First-principles data

Cd4Te3Se (space group Pmm2), point defect N_Se
functional: r²SCAN+rVV10 with HSE06 band edges
transition level above valence band (0/-1): 0.04 eV
transition level below conduction band (0/-1): 1.35 eV